DFT results

r2SCAN predicts that the 193Ir Mössbauer spectrum of Ti2CrIr2AuAl2 [P-4m2] has an average isomer shift relative to Ir metal of 0.80 mm/s.

r2SCAN gives the 193Ir Mössbauer spectrum of Y2Ir5AlB2 [P4/mbm] an average isomer shift relative to Ir metal of -0.12 mm/s.

r2SCAN gives the 193Ir Mössbauer spectrum of Ca4Ir3 [C2/c, no. 15] an average isomer shift relative to Ir metal of 2.24 mm/s.

r2SCAN gives the 193Ir Mössbauer spectrum of TiV2Ir5 [Pbam, no. 55] an average isomer shift relative to Ir metal of 0.91 mm/s.

r2SCAN predicts that the 193Ir Mössbauer spectrum of RuIr5 [Cmmm, no. 65] has an average isomer shift relative to Ir metal of 0.27 mm/s.

r2SCAN predicts that the 193Ir Mössbauer spectrum of TiIr2 [Cmmm] has an average isomer shift relative to Ir metal of 0.84 mm/s.

r2SCAN predicts that the 193Ir Mössbauer spectrum of Y6NiIr5 [Cmmm, no. 65] has an average isomer shift relative to Ir metal of 1.56 mm/s.

r2SCAN predicts that the 193Ir Mössbauer spectrum of Ca2Ir3In5 [Cmc21] has an average isomer shift relative to Ir metal of 0.38 mm/s.

r2SCAN predicts that the 193Ir Mössbauer spectrum of Ba2Ir3PtSb4 [P-4m2, no. 115] has an average isomer shift relative to Ir metal of -0.38 mm/s.

r2SCAN predicts that the 193Ir Mössbauer spectrum of Sc3HfIr12 [P4/mmm] has an average isomer shift relative to Ir metal of 0.63 mm/s.

r2SCAN gives the 193Ir Mössbauer spectrum of Sc5Ir4Au [P4/mmm, no. 123] an average isomer shift relative to Ir metal of 1.23 mm/s.

r2SCAN gives the 193Ir Mössbauer spectrum of LaIr2Si2 [P4/nmm, no. 129] an average isomer shift relative to Ir metal of 0.60 mm/s.